Calculated properties

Calculations on La2Pd6In (space group P-3m1) with DFT-PBEsol (remark: doubtful) yield a N(E) within ~0.2 eV of EF of 0.326 states/eV per atom. With DFT-PBEsol, we obtain for CaZnSi (space group P6̄m2) a N(E) within ~0.2 eV of EF of 0.428 states/eV per atom, an average electron speed at the Fermi level of 4.921 10⁵ m/s, a G_VRH of 40.81 GPa, a Hill-averaged Young's modulus of 99.55 GPa, a C11 of 151.3 GPa and a C12 of 40.23 GPa.